First-principles data

## amorphous SiO2 with 4.1 OH groups/nm², C atom (in C2H5OSi; bonded to 3 H and C) of the adsorbed product of the step O-H* + (O)2Si(OEt)2* → (O)3Si(OEt)* + EtOH (earlier: Si(OEt)4 binds at O-H and loses OEt as EtOH, then the grafted group loses OEt as EtOH to another O-H), coverage 0.69 × 10¹⁴ cm⁻²
HSE06 ΔSCF on r2SCAN+rVV10 geometries results
remark: its lab check passed, but had no case like this; one small patch, and a learned potential made the glass; the surface is metastable, as it has a lower form; the product may have lower forms
binding energy Eb of the carbon 1s level with respect to the vacuum level of the surface without adsorbates (calibrated to one measured line): 290.34 eV

## hydroxylated m-HfO2(-111) slab with 2.3 singly coordinated and 2.3 bridge-bonded OH groups per nm² of surface, C atom (in C7H11NZr; bonded to 3 H and N; one of 2 alike) of the adsorbed product of the step O-H* + O-Zr(C5H5)(NMe2)2* → (O)2Zr(C5H5)(NMe2)* + HNMe2 (earlier: ZrCp(NMe2)3 binds at O-H and loses NMe2 as HNMe2), coverage 0.76 × 10¹⁴ cm⁻²
HSE06 ΔSCF on r2SCAN+rVV10 geometries results
remark: its lab check passed, but had no case like this; the product may have lower forms
binding energy Eb of the carbon 1s level with respect to the vacuum level of the surface without adsorbates (calibrated to one measured line): 290.38 eV